Simulation summary

Bi2K2S6Sn (No. 12)
functional: r2SCAN+rVV10
distance to the next valence band: 0.57 eV

Lu(CH3ON)2(HCO2)3 (C2)
functional: DFT (r2SCAN)
distance to the next valence band: 0.12 eV

Al2GeS (I-42d)
functional: DFT (r2SCAN)
distance to the next valence band: 0.00 eV

Ca11O18SSi4 (No. 139)
functional: DFT (r2SCAN)
distance to the next valence band: 0.02 eV

C12H18Cl4N2 (P-1)
functional: r2SCAN+rVV10
distance to the next valence band: 0.01 eV

MgO3RbSc (No. 63)
functional: DFT (r2SCAN)
distance to the next valence band: 0.04 eV

O8P3Rb (No. 147)
functional: DFT (r2SCAN)
distance to the next valence band: 0.00 eV

O8S2ScTl (No. 164)
functional: DFT (r2SCAN)
distance to the next valence band: 0.00 eV

Ag2HgSF2 (Cmcm)
functional: DFT (r2SCAN)
distance to the next valence band: 0.29 eV

YBiO2I2 (P4mm)
functional: r2SCAN+rVV10
distance to the next valence band: 0.43 eV

O2Si (No. 9)
functional: DFT (r2SCAN)
distance to the next valence band: 0.04 eV

KO6TaTe (No. 163)
functional: DFT (r2SCAN)
distance to the next valence band: 0.00 eV

K3PmSe6Y2 (No. 12)
functional: r2SCAN+rVV10
distance to the next valence band: 0.00 eV

Br6H16HgN4 (No. 128)
functional: r2SCAN+rVV10
distance to the next valence band: 0.00 eV

AlNbO4 (No. 30)
functional: DFT (r2SCAN)
distance to the next valence band: 0.30 eV

Cl4I2PdTl2 (No. 12)
functional: r2SCAN+rVV10
distance to the next valence band: 0.33 eV

AlF4Rb (No. 123)
functional: DFT (r2SCAN)
distance to the next valence band: 0.00 eV

O6PbRa2Th (No. 148)
functional: DFT (r2SCAN)
distance to the next valence band: 0.00 eV

KNa2TlCl4 (P2/m)
functional: r2SCAN+rVV10
distance to the next valence band: 1.10 eV

BaAg2ZrBr8 (P-1)
functional: r2SCAN+rVV10
distance to the next valence band: 0.15 eV

AsClS2Sr4 (No. 139)
functional: r2SCAN+rVV10
distance to the next valence band: 0.00 eV

BeP2 (P21/c)
functional: DFT (r2SCAN)
distance to the next valence band: 0.00 eV

CaMgMo2O8 (No. 119)
functional: DFT (r2SCAN)
distance to the next valence band: 0.01 eV

I6K2Se (No. 87)
functional: r2SCAN+rVV10
distance to the next valence band: 0.00 eV

H6Na2O6Ti (No. 148)
functional: r2SCAN+rVV10
distance to the next valence band: 0.00 eV

AsLiO3 (No. 15)
functional: DFT (r2SCAN)
distance to the next valence band: 0.01 eV

Cs2O9P2U (No. 59)
functional: DFT (r2SCAN)
distance to the next valence band: 0.00 eV

NaInSnF6 (P42nm)
functional: DFT (r2SCAN)
distance to the next valence band: 0.00 eV

C6H14F4N2O2Zr (No. 2)
functional: r2SCAN+rVV10
distance to the next valence band: 0.00 eV

TiTcCoGe (F-43m)
functional: DFT (r2SCAN)
distance to the next valence band: 0.00 eV

HfLa2O5 (No. 15)
functional: DFT (r2SCAN)
distance to the next valence band: 0.00 eV

Ra3P2S8 (P-3m1)
functional: r2SCAN+rVV10
distance to the next valence band: 0.15 eV